- MgSiAsP in I212121: r2SCAN rms displacement at 298 K (Mg, a) 0.103 Å, rms displacement at 298 K (Mg, b) 0.103 Å, rms displacement at 298 K (Mg, c) 0.122 Å, rms displacement at 298 K (Si, a) 0.085 Å, rms displacement at 298 K (Si, b) 0.085 Å, rms displacement at 298 K (Si, c) 0.084 Å
- Cs2PbPuSe4 in P2/m: r2SCAN+rVV10 mean Bader charge (Cs) 0.77 e, mean Bader charge (Pb) 0.96 e, mean Bader charge (Pu) 1.83 e, mean Bader charge (Se) -1.08 e
- tetragonal CuRh3Cr2 in P4/mmm, no. 123: r2SCAN energy above hull 40 meV/atom
- monoclinic Al7Ga2V2 in C2/m, no. 12: r2SCAN elastic constant (C35) 8.1 GPa
- tetragonal PdMg2CaBa in P4/mmm, no. 123: r2SCAN field gradient Vzz (Mg) -3.17 ×10²¹ V/m², field gradient's asymmetry (Mg) 0.12, quadrupole coupling size (Mg) 15.3 MHz, highest NQR line (Mg) 4.56 MHz
- orthorhombic AuSb2As in Pmm2, no. 25: r2SCAN field gradient Vzz (Au) 6.65 ×10²¹ V/m², field gradient's asymmetry (Au) 0.07, quadrupole coupling size (Au) 87.9 MHz, highest NQR line (Au) 44.0 MHz
- rhombohedral barium fluorotitanate in R-3m, no. 166, Ta_Ti center, in the growth that favours it most: r2SCAN with HSE06 band edges (remark: further charges may be stable; Its formation energy is below zero at every Fermi level, so either the crystal takes up this defect in bulk, or a competing phase that would limit it isn't listed) formation energy with Fermi level at valence band top (charge 0) -0.19 eV
- Rb3NaCu2P2 in Pm: r2SCAN+rVV10 shifted to the HSE06 gap direct absorption at 589 nm 6.3 per μm
- cubic Rh3HfB in Pm-3m, no. 221, free holes: HSE06 + SOC Seebeck coefficient at 900 K (doping 1e+18 per cm³) -33 μV/K, Seebeck coefficient at 900 K (doping 1e+19 per cm³) -23 μV/K, Seebeck coefficient at 900 K (doping 1e+20 per cm³) 77 μV/K, Seebeck coefficient at 900 K (doping 1e+21 per cm³) 166 μV/K
- orthorhombic PbBr2(100)/trigonal BaMg2Bi2(10-11) heterojunction: r2SCAN+rVV10 with HSE06 band edges (remark: this method missed its lab check) conduction offset (film less substrate) -0.40 eV
- monoclinic magnesium metavanadate in C2/c, no. 15, free holes: HSE06 + SOC Seebeck coefficient at 300 K (doping 1e+18 per cm³) 675 μV/K, Seebeck coefficient at 300 K (doping 1e+19 per cm³) 477 μV/K, Seebeck coefficient at 300 K (doping 1e+20 per cm³) 282 μV/K, Seebeck coefficient at 300 K (doping 1e+21 per cm³) 114 μV/K
- Rh2WO6 in P42/mnm: HSE06 + SOC undoped Seebeck coefficient (600 K) -568 μV/K